Computed values

Q: What does PBEsol give for the monoclinic Hf5In2 (100) surface [C2/m, no. 12] (18.9 Å film)?
A: The surface energy per unit area is 2.0 J/m^2.

Q: What does r²SCAN give for the orthorhombic SrAu2AgGe (010) surface [Imm2, no. 44] (9.0 Å film)?
A: The average distance from each atom to its closest neighbor is 2.703 angstrom, the film thickness t from the outermost nuclear positions is 7.842 angstrom and the shortest interatomic distance is 2.489 angstrom.

Q: What does r²SCAN give for the trigonal Zr6CN2 (10-10) surface [P-31m, no. 162] (14.7 Å film)?
A: The work function is 3.0 eV.

Q: What does r²SCAN give for the rhombohedral RbAu3Si (11-20) surface [R3m, no. 160] (6.8 Å film)?
A: The surface energy per unit area is 0.6 J/m^2.